First-principles data

formula & symmetry & method & result \\
\hline
Eu2RhPdGa4 & Amm2 & r²SCAN & europium 5d density of states at the Fermi energy per eV per europium atom 0.49; europium 4f density of states at the Fermi energy per eV per europium atom 1.02; rhodium 4d density of states at the Fermi energy per eV per rhodium atom 0.52; palladium 4d density of states at the Fermi energy per eV per palladium atom 0.18; gallium 4s density of states at the Fermi energy per eV per gallium atom 0.056; gallium 4p density of states at the Fermi energy per eV per gallium atom 0.47 \\
CeTiGe & P4/nmm, No. 129 & r²SCAN & nearest-neighbour Ti–Ge distance 2.72 Å; nearest-neighbour Ce–Ge distance 3.09 Å \\
Mg$_{2}$Hf$_{2}$Ir$_{3}$ & R$\bar{3}$m, No. 166 & r²SCAN & E$_{form}$ -0.76 eV atom⁻¹ \\
Ti$_{2}$WO$_{6}$ & C2/m, No. 12 & r²SCAN+U & bulk elastic modulus 235 GPa \\
CeP$_{2}$ & Cc, No. 9 & r²SCAN & average Bader volume of Ce 20.2 Å3; average Bader volume of P 23.2 Å3 \\
Sr2ZnPtO6 & P21/c & r²SCAN & net magnetic moment μ 0.20 μB per atom \\
CrMn$_{6}$Ge$_{6}$ & P6/mmm, No. 191 & r²SCAN & ε$_{2}$^inter(0.5 eV) 62; ε$_{2}$^inter(0.75 eV) 37; ε$_{2}$^inter(1 eV) 29; ε$_{2}$^inter(1.25 eV) 24; ε$_{2}$^inter(1.5 eV) 18; ε$_{2}$^inter(2 eV) 23 \\
NaMnIBr$_{2}$ & P2$_{1}$/m, No. 11 & r²SCAN+U+rVV10 & theoretical bandgap energy 3.32 eV \\